Crystal, Symmetry, Case, Functional, Remark, Result
trigonal GeSe2, "P-3m1, trigonal", "Cr atom occupying a Ge lattice site, on 1 of 9 sublattice sites", DFT-LDA, doubtful, average DOS within approximately ±0.4 eV of the Fermi level 0.532 states/eV per atom
AgCuAl, Imm2, "Cd substituting for Al, 20% Cd", GGA-PBEsol, -, average DOS within approximately ±0.4 eV of the Fermi level 0.228 states/eV per atom
monoclinic cobalt nickel silicide (Co2NiSi6), "C2/m, monoclinic", "Ge atom occupying a Si lattice site (next to 4 Co), on 1 of 24 sublattice sites", r²SCAN, -, average DOS within approximately ±0.4 eV of the Fermi level 0.217 states/eV per atom
spinel Ni3S4, -, -, DFT-LDA, -, average DOS within approximately ±0.4 eV of the Fermi level 0.617 states/eV per atom
monoclinic titanium vanadium oxide (TiV3O8), "P2/m, monoclinic", -, GGA-PBEsol, -, average DOS within approximately ±0.4 eV of the Fermi level 0.458 states/eV per atom; spin polarization ratio near the Fermi energy 79.84 %; largest single-site spin moment (m_max) 1.133 Bohr magnetons
orthorhombic tantalum tungsten molybdenum phosphide (TaWMo2P4), "Pmm2, orthorhombic", -, r²SCAN, -, average DOS within approximately ±0.4 eV of the Fermi level 0.358 states/eV per atom
cubic palladium selenide (PdSe2), "Pa-3, cubic", "As atom occupying a Se lattice site, on 1 of 16 sublattice sites", GGA-PBEsol, -, average DOS within approximately ±0.4 eV of the Fermi level 0.550 states/eV per atom
VCo4Ni3Si4, Pm, "Cu substituting for Co (site 4 of 4), 25% Cu", PW91, -, average DOS within approximately ±0.4 eV of the Fermi level 0.746 states/eV per atom; spin polarization ratio near the Fermi energy -1.73 %; M_tot per cell 0.954 Bohr magnetons; largest single-site spin moment (m_max) 0.321 Bohr magnetons
tetragonal cobalt nickel silicide (CoNiSi4), "P4/mmm, tetragonal", -, r2SCAN+rVV10, -, average DOS within approximately ±0.4 eV of the Fermi level 0.180 states/eV per atom
β′-ZnAu, -, "neutral Au vacancy, 32 atoms per supercell", r²SCAN, -, average DOS within approximately ±0.4 eV of the Fermi level 0.233 states/eV per atom
Heusler AuAgZn2, -, "neutral Ag vacancy, 32 atoms per supercell", GGA-PBEsol, -, average DOS within approximately ±0.4 eV of the Fermi level 0.268 states/eV per atom
rhombohedral bismuth ruthenium iron oxide (Bi2RuFeO6), "R3, rhombohedral", "Ni atom occupying a Fe lattice site, on 1 of 4 sublattice sites", GGA-PBEsol, not the ground state, average DOS within approximately ±0.4 eV of the Fermi level 0.612 states/eV per atom; spin polarization ratio near the Fermi energy 9.36 %; M_tot per cell 11.82 Bohr magnetons; largest single-site spin moment (m_max) 3.345 Bohr magnetons